First-principles data

SevenNet-0 (machine-learned potential) gives Al1 Cr1 N2 W2 [P4mm] ((001) in-plane biaxial strain of -1%) (remark: doubtful: it relaxed to a cell whose proportions differ from the given one's by over 8%) an energy relative to the unstrained cell of 3.670 meV/atom and a mean in-plane stress, positive in tension of -5.350 GPa.
DFT (r2SCAN) gives ordered Hf0.25Zr0.75O2 [Pmm2] ((100) in-plane biaxial strain of +0.8%) an energy relative to the unstrained cell of 1.090 meV/atom and a mean in-plane stress, positive in tension of 2.252 GPa.
PET-OMat-S (machine-learned potential) gives As1 O8 P1 Sc2 [I-4m2] ((001) in-plane biaxial strain of +0.75%) an energy relative to the unstrained cell of 0.822 meV/atom and a mean in-plane stress, positive in tension of 1.523 GPa.
PET-OMAD-S (machine-learned potential) gives Ge1 N4 Si2 [Cc] ((010) in-plane biaxial strain of -0.5%) an energy relative to the unstrained cell of 0.824 meV/atom and a mean in-plane stress, positive in tension of -2.533 GPa.
DFT-PBE predicts that ordered W0.5Mo0.5O3 [Cmm2] ([010] axis strained uniaxially by +1%) has an energy relative to the unstrained cell of 0.503 meV/atom and a uniaxial stress, positive in tension of 1.176 GPa.
DFT-PBEsol gives Cu2 Ga1 In1 O4 [P-3m1] ([1-100]–[0001] shear strain: +2.25%) an energy relative to the unstrained cell of 0.435 meV/atom and a shear stress of 0.504 GPa.
MACE-MPA-0 (machine-learned potential) gives pyrochlore AgTaO3 ((110) in-plane biaxial strain of +2.4%) an energy relative to the unstrained cell of 12.16 meV/atom and a mean in-plane stress, positive in tension of 5.464 GPa.
DFT-PBEsol gives Ge1 Si3 Ti3 Zr1 [Pm] ((001) in-plane biaxial strain of -3%) (remark: doubtful) an energy relative to the unstrained cell of 23.95 meV/atom.